Computed values

With DFT (r2SCAN), we obtain for a vacancy of O next to interstitial H in alpha-quartz SiO2 (P3221) (charge +1, C1 symmetry, local vibrational mode: the 2nd highest of 2 found about its light atoms, a bend or wag of H across its bond to Si, in a phonon gap) (remark: its lab check passed, but had no case like this; further local modes may be missing; may lie within the host's longitudinal optical band) an isotope shift of the harmonic wavenumber (³⁰Si in place of ²⁸Si at a Si 1.47 Å from the defect's H) of -6.1 cm-1. Calculations on the (C_O–H_i) defect complex in monoclinic HfO2 (P2_1/c) (charge +3, at a 3-fold site of O, C1 symmetry, local vibrational mode: the highest of 5, mainly a stretch of C-H) with DFT (r2SCAN) yield an isotope shift of the harmonic wavenumber (D in place of the defect's H) of -850.3 cm-1, a harmonic H/D wavenumber ratio (D in place of the defect's H) of 1.366 and an isotope shift of the harmonic wavenumber (¹³C in place of ¹²C at the defect's C) of -8.3 cm-1.